{"compound": "LaYC4", "space_group": "C2/m", "method": "r²SCAN", "imaginary dielectric function ε2 (interband only) at 0.5 eV": 21, "imaginary dielectric function ε2 (interband only) at 0.75 eV": 5.6, "imaginary dielectric function ε2 (interband only) at 1 eV": 2.5, "imaginary dielectric function ε2 (interband only) at 1.25 eV": 1.5, "imaginary dielectric function ε2 (interband only) at 1.5 eV": 1.0, "imaginary dielectric function ε2 (interband only) at 2 eV": 0.67}
{"compound": "AlIrNiMg", "space_group": "No. 216", "method": "r²SCAN", "imaginary dielectric function ε2 (interband only) at 3 eV": 9.2, "imaginary dielectric function ε2 (interband only) at 5 eV": 6.9}
{"compound": "Sc6Ge2Se3S", "space_group": "No. 12", "method": "r²SCAN", "imaginary dielectric function ε2 (interband only) at 3 eV": 8.6, "imaginary dielectric function ε2 (interband only) at 5 eV": 7.9}
{"compound": "NiSc2As2", "space_group": "No. 186", "method": "r²SCAN", "imaginary dielectric function ε2 (interband only) at 3 eV": 13, "imaginary dielectric function ε2 (interband only) at 5 eV": 9.7}
{"compound": "omega-zirconium", "method": "r²SCAN", "imaginary dielectric function ε2 (interband only) at 3 eV": 19, "imaginary dielectric function ε2 (interband only) at 5 eV": 7.5}
{"compound": "CrMoWV", "space_group": "No. 216", "method": "r²SCAN", "imaginary dielectric function ε2 (interband only) at 3 eV": 26, "imaginary dielectric function ε2 (interband only) at 5 eV": 17}
{"compound": "SbP2", "space_group": "No. 12", "method": "r2SCAN+rVV10", "imaginary dielectric function ε2 (interband only) at 0.5 eV": 3.0, "imaginary dielectric function ε2 (interband only) at 0.75 eV": 8.2, "imaginary dielectric function ε2 (interband only) at 1 eV": 9.3, "imaginary dielectric function ε2 (interband only) at 1.25 eV": 6.7, "imaginary dielectric function ε2 (interband only) at 1.5 eV": 5.4, "imaginary dielectric function ε2 (interband only) at 2 eV": 10}
{"compound": "chromium aluminium carbide", "space_group": "No. 160", "method": "r²SCAN", "imaginary dielectric function ε2 (interband only) at 0.5 eV": 31, "imaginary dielectric function ε2 (interband only) at 0.75 eV": 23, "imaginary dielectric function ε2 (interband only) at 1 eV": 22, "imaginary dielectric function ε2 (interband only) at 1.25 eV": 23, "imaginary dielectric function ε2 (interband only) at 1.5 eV": 25, "imaginary dielectric function ε2 (interband only) at 2 eV": 19}